Computed values

Crystal, Symmetry, System, Functional, Remark, Result
CrBr3, -, sheet, WC, -, highest spin moment of any atom 2.831 μB
Al1 N3 Sc1 Y1(11-20) slab, P3m1, slab thickness = 9.5 Å, DFT-PBE, doubtful: it includes the strain energy of another functional's geometry, γ_surf 1.8 J/m²